Calculated properties

## K2PdC2 in P-3m1
r2SCAN meta-GGA results
shear elastic modulus: 16 GPa
modulus of elasticity: 42 GPa

## Cs4PbSi3 in P-43n
HSE06 hybrid DFT results
volume per atom: 42.8 Å^3/atom

## MgAgP in F-43m, carriers: electrons
HSE06 hybrid DFT results
minimum eigenvalue of the electron effective mass tensor at the HSE06 level: 0.09 m_0
largest principal electron effective mass (HSE06): 0.09 m_0
assured electron DOS mass m_de calculated with the HSE06 hybrid functional: 0.08 m_0
HSE06 conduction-band complexity factor: 0.9
assured electron Fermi-surface complexity factor N_v*K* at the HSE06 level: 0.9
minimum vertical separation between the two lowest conduction bands near the CBM (HSE06): 2.92 eV

## NaTlGa2Te3 in Cmcm, temperature: 300
Boltzmann equation in PET-MAD, on a structure that the potential relaxed and DFT didn't results
coherence (tunnelling) conductivity normalised to total κ_L at 300 K (BTE, MLIP force constants): 21.79 %
proportion of heat-carrying phonon scattering due to 4-phonon interactions at 300 K (Peierls-Boltzmann equation, machine-learning force field): 11.5 %
MFP below which phonons contribute 50% of κ_lat at 300 K (ML potential, BTE): 14.3 nm
lattice thermal conductivity along the a axis at 300 K from the Boltzmann transport equation with a machine learning interatomic potential: 0.55 W/m·K
κ_lat along the b axis at 300 K from the phonon Boltzmann equation with a machine-learned potential: 0.54 W/m·K
c-axis phonon thermal conductivity κ_ph at T = 300 K (Boltzmann transport equation, MLFF): 0.47 W/m·K